strontium tin oxide (space group C2/m, no. 12) by r²SCAN -> convex hull distance ΔE_hull 124 meV per atom, cohesive energy per atom 5.07 eV/atom, calculated density 5.67 g/cm³, formation energy E_f calculated with spin–orbit coupling (SOC) -2.353 eV/atom; vs measured: SrSnO3 (perovskite, Pnma): density = 6.434 g/cm³ (from unit-cell volume)